We ran DFT-PBE on Rb$_{2}$PtH$_{4}$ (I4/mmm) and found that its volume per atom is 21.7 Å³ per atom.
We ran DFT (LDA) on TiCrI$_{6}$ (R3) and found that its volume per atom is 31.6 Å³ per atom.
We ran DFT-PBE on Fe4Co3Pt (P4/mmm) and found that its volume per atom is 12.2 Å³ per atom.
We ran MACE-MPA-0 (machine-learned potential) on NiSn$_{8}$Sb (C222) and found that its volume per atom is 26.2 Å³ per atom.